Computed values

Within optB86b-vdW, CsGeI3 in R3m (remark: doubtful: the k-mesh, or the interpolation on it, may be too coarse) is found to have a hole mass (harmonic mean over directions) of 0.154 m_e.